Formula  Symmetry  Case  Theory  Remark  Density of states N(E) averaged over approximately EF ± 0.4 eV [states/eV per atom]
molybdenum mononitride  P3m1, #156  -  AM05  -  0.555
ZrNi4P2  P42/mnm  Hf substituting for Zr, 1 in 4  rev-vdW-DF2  doubtful: the average over energy may be far from the value at the Fermi level itself, and can even change the other way  0.700